Ni(PF$_{3}$)$_{4}$* decomposition to Ni(PF$_{3}$)$_{3}$* + PF$_{3}$* on an Ni-terminated δ-Ni$_{2}$Si(100) slab with axes labelled so that b < a < c | harmonic transition-state theory on optB88-vdW//rev-vdW-DF2 (remark: the same calculation in rev-vdW-DF2 missed its lab check on barriers; the barrier may be too low, as DFT didn't follow the whole path; no saddle, as the path falls straight to the products; a reactant or product has no intact minimum) | log10 of the forward rate constant in s⁻¹ (200 °C): 11.0 | log10 of the forward rate constant in s⁻¹ (300 °C): 11.0 | log10 of the forward rate constant in s⁻¹ (400 °C): 11.1 | log10 of the reaction probability per collision from the gas (300 °C): -0.5
HCO* → CH* + O* on Al/Ir-terminated IrAl(110) | harmonic transition-state theory on RPBE//rev-vdW-DF2 | log10 of the forward rate constant in s⁻¹ (200 °C): -0.3 | log10 of the forward rate constant in s⁻¹ (300 °C): 2.0 | log10 of the forward rate constant in s⁻¹ (400 °C): 3.6 | log10 of the backward rate constant in s⁻¹ (300 °C, per site at unit coverages): 3.1
decomposition of adsorbed SiCl$_{2}$(CH$_{3}$)$_{2}$ to adsorbed SiCl$_{2}$CH$_{3}$ and adsorbed CH$_{3}$ on the W(110) surface | harmonic transition-state theory on r2SCAN+rVV10//rev-vdW-DF2 (remark: the same calculation in rev-vdW-DF2 missed its lab check on barriers; a lower path, on which other bonds change too, may exist) | log10 of the forward rate constant in s⁻¹ (200 °C): 5.5 | log10 of the forward rate constant in s⁻¹ (300 °C): 6.6 | log10 of the forward rate constant in s⁻¹ (400 °C): 7.3 | log10 of the backward rate constant in s⁻¹ (300 °C, per site at unit coverages): -8.8 | log10 of the reaction probability per collision from the gas (300 °C): -2.8
H-transfer step from adsorbed CHOH to the Mo(321) surface, CHOH* → HCO* + H* | harmonic transition-state theory on r2SCAN+rVV10//rev-vdW-DF2 (remark: the same calculation in rev-vdW-DF2 missed its lab check on barriers) | log10 of the forward rate constant in s⁻¹ (200 °C): 9.6 | log10 of the forward rate constant in s⁻¹ (300 °C): 10.3 | log10 of the forward rate constant in s⁻¹ (400 °C): 10.7 | log10 of the backward rate constant in s⁻¹ (300 °C, per site at unit coverages): -5.8